DFT results

tetragonal Zr2TaSi2 (P4/mbm, No. 127), (100) slab, 13.7 Å thick film
functional: r2SCAN+SOC
remark: doubtful: it includes the strain energy of another functional's geometry
surface energy per unit area: 2.70 J m⁻²

triclinic LiCdBO3 (P-1, No. 2), (110) slab, 4.4 Å thick film
functional: PBEsol
conduction band minimum below the vacuum level: 2.86 eV

tetragonal Mg2La3Ag (P4/mmm, No. 123), (110) slab, 11.0 Å thick film
functional: r2SCAN
near-Fermi-level density of states (DOS, window half-width ≈ 0.2 eV): 1.069 states/eV per atom

NbWMo2Se8 (Imm2), neutral Se vacancy (site 3 of 4), 24-atom cell, from the pure elements
functional: optB88-vdW
remark: doubtful: it includes the strain energy of another functional's geometry
defect formation enthalpy ΔH_f: 2.99 eV

tetragonal Co8Pt (I4/mmm, No. 139), O_i^0 center, Co-rich environment, 27 atoms per supercell
functional: HSE06
remark: doubtful: it includes the strain energy of another functional's geometry
defect formation enthalpy ΔH_f: -1.30 eV

tetragonal MnAl (P4/mmm, No. 123), (101) slab, 8.5 Å thick film
functional: HSE06
remark: doubtful: it includes the strain energy of another functional's geometry
surface energy per unit area: 1.26 J m⁻²

trigonal YCr2O6 (P-31m, No. 162), (11-20) slab, 9.8 Å thick film
functional: HSE06
magnetic moment per atom: 0.33 μB per atom

tetragonal LiYS2 (I41/amd, No. 141)
functional: HISS
calculated bandgap energy: 3.41 eV